Calculated properties

Compound & Symmetry & Functional & Density [g/cm³] & Energy above competing phases [meV/atom] & States at Fermi level [per eV per atom] \\
\hline
AgBr8 & C2/m & vdW-DF3-opt2 & 4.67 & 15 & 0.37 \\